compound & symmetry & theory & intensity reflection coefficient at 450 nm [%] & intensity reflection coefficient at 550 nm [%] & intensity reflection coefficient at 633 nm [%] & intensity reflection coefficient at 650 nm [%] \\
\hline
BaPt$_4$Ga$_2$ & P4$_2$/mnm, no. 136 & DFT (r2SCAN) & 54 & 54 & 58 & 57 \\